First-principles data

crystal, symmetry, system, method, remark, result
MnFePt2Ni12, P4/mmm, "neutral Ni-on-Pt antisite (site 2 of 2), 32-atom cell", PBEsol+DMFT, -, largest long-lived d-shell local moment in the paramagnetic state 3.621 μB; largest instantaneous d-shell magnetic moment 3.763 μB
WP2, C2/m, "Rh substituting for W, 1 in 12", rev-vdW-DF2, -, density of states N(E) averaged over approximately EF ± 0.4 eV 0.301 states/eV per atom
Ga4AlP2As3, P1, "neutral Ga vacancy (site 3 of 4), 30-atom cell, from the pure elements", PBEsol+D3(BJ), doubtful: it includes the strain energy of another functional's geometry, defect formation enthalpy ΔHf 4.0 eV
Zn2Mg2CsAs3, "P-4m2, tetragonal", "Ba_Cs, 1 in 4", hybrid DFT (HSE06), -, theoretical largest eigenvalue gap in the neighborhood of the Fermi level 1.374 eV; theoretical energy gap between occupied and unoccupied states 0.000 eV